| crystal | symmetry | case | functional | remark | result |
|---|---|---|---|---|---|
| trigonal ordered In0.5Ga0.5Se | P-3m1 | nanosheet, 2 layers thick | PBE+D3(BJ) | - | avg. NN distance rNN 2.573 angstrom; geometric thickness (center to center of the outermost atoms) 13.30 angstrom; average interlayer spacing 8.290 angstrom |
| B2 MnNi(110) | - | 6.2 Å thick | DFT (PBEsol) | doubtful: it includes the strain energy of another functional's geometry | surface energy per unit area 2.1 J m-2 |
| Heusler Co2MnGa | Fm-3m | - | DFT (PBE) | - | average volume per atom 12 Å³/atom |
| TiMoS2Te2 | P3m1 | neutral Mo-on-Te antisite (next to 3 Mo), 24-atom cell, from the pure elements | rev-vdW-DF2 | - | defect formation enthalpy ΔHf 4.1 eV |